| Crystal | Space group | System | Functional | Remark | Result |
|---|---|---|---|---|---|
| KBBF (BBe2F2KO3) | - | point defect Ge_{B}, 1 in every 4 substituted | DFT-PBEsol | - | total spin moment m_s of the cell 1 Bohr magnetons; maximum local spin moment 0.098 Bohr magnetons |
| MoSTe3W | Pmc21, No. 26 | two-dimensional crystal, layer count 1 | PBE0@PBE | - | theoretical band-gap energy 2.31 eV |
| Mg2SnGeO6 | R3 | Sb substituting for Sn, 1 in 4 | LAK | doubtful: it includes the strain energy of another functional's geometry | energy of substitution 2.11 eV |
| ordered Sn0.5Si0.5O2 (010) | Cmmm, No. 65 | film thickness 6.5 Å | DFT (LDA) | doubtful: it includes the strain energy of another functional's geometry | surface formation energy 1.33 J m-2 |
| ordered CdSe0.5Te0.5 | P3m1, No. 156 | - | DFT-PBE | - | a 4.532 Å; unit-cell parameter c 7.419 Å |
| BaGaLaO4 | P212121, No. 19 | point defect Cd_{Ga}, 1 in every 4 substituted | DFT-PBEsol | - | total spin moment m_s of the cell 1 Bohr magnetons; maximum local spin moment 0.252 Bohr magnetons |
| Ga6Se5Te | Cm, No. 8 | - | HSE06@PBE | - | theoretical widest band gap in the vicinity of the Fermi level 1.317 eV; theoretical HOMO-LUMO gap 1.317 eV |
| ordered Ta0.5Nb0.5Al3 (010) | C2/m, No. 12 | film thickness 5.7 Å | DFT-PBEsol | - | average nearest-neighbor distance ⟨d_NN⟩ 2.696 Å; slab thickness between the outermost nuclei 3.877 Å; shortest interatomic distance 2.660 Å |
| Na2CdPb | F-43m | Bi substituting for Cd, 1 in 8 | DFT (LDA) | - | DOS within ~0.4 eV of E_F 0.288 states/eV per atom |
| Ge3Pd3PtSi | Pm, No. 6 | - | DFT-r2SCAN | - | DOS within ~0.4 eV of E_F 0.270 states/eV per atom |
| Ge2Si2TiV (110) | F222, No. 22 | film thickness 6.3 Å | DFT-PBE | - | DOS within ~0.2 eV of E_F 0.630 states/eV per atom |
| ordered HgS0.5Se0.5 | P3m1, No. 156 | - | PET-OMat-S (machine-learned potential) | - | lowest zone-center optical phonon frequency (negative if imaginary) 23.81 cm⁻¹ |
| Al3GaSe3Te | Cm, No. 8 | - | PET-OMAD-S+D3(BJ) (machine-learned potential) | - | formation energy -0.49 eV atom⁻¹ |
| niccolite (AsNi) | - | (11-20) facet, film thickness 7.3 Å | DFT-PBE | - | surface formation energy 0.89 J m-2 |
| MoN2Ta (11-20) | P3m1, No. 156 | film thickness 9.2 Å | PET-OMAD-S (machine-learned potential) | - | surface formation energy 1.30 J m-2 |
| LaPb3 | P4/mmm, No. 123 | neutral point defect La_{i}, +1% biaxial (001) strain, 32-atom supercell, La-rich conditions | SevenNet-l3i5 (machine-learned potential) | - | energy of formation 0.89 eV |